r2SCAN ΔSCF on r2SCAN+rVV10 geometries predicts that a W atom (in F4W; bonded to 4 F, and to W of the surface) of the adsorbed product of the step WF5* → WF4* + F* (earlier: WF6 dissociates at its bond to F) on bare W(110) (coverage 0.88 per nm²) (remark: its lab check passed, but had no case like this; the product may have lower forms; less sure for a transition metal in a compound) has a W 4f7/2 core-level binding energy (CLBE, Fermi-level reference, aligned to one measured peak) of 32.91 eV, a W 4f7/2 chemical shift referenced to the substrate's own W 4f7/2 line of 1.52 eV, a W 4f7/2 XPS shift due to initial-state effects, measured from the substrate's own peak of 1.92 eV and a W 4f7/2 XPS shift due to final-state effects, measured from the substrate's own peak of -0.40 eV.